Simulation summary

Task: estimate the MACE-MPA-0 (machine-learned potential) result for a N dopant on a S site (NS) in orthorhombic AgSbS (Pnma) (1 of 8 replaced).
Answer: energy of substitution 2.3 eV

Q: What does DFT (PBEsol) give for a Ni dopant on a Ru site (NiRu) in hexagonal ruthenium boride Ru$_{2}$B$_{3}$ (P6$_{3}$/mmc) (1 of 16 replaced)?
A: The energy of substitution is 1.4 eV.

Q: What does DFT (PBEsol) give for a B dopant on an Al site (BAl) in orthorhombic ordered Sc$_{0.2}$In$_{0.4}$Al$_{0.4}$N (Imm2) (1 of 10 replaced) (remark: doubtful: the cell isn't fully relaxed)?
A: The energy of substitution is 2.4 eV.

Task: estimate the DFT (PBEsol) result for an Al dopant on a Ge site (AlGe) in rhombohedral IrNiGe$_{2}$Si$_{2}$ (R$\bar{3}$m) (1 of 8 replaced).
Answer: energy of substitution -0.8 eV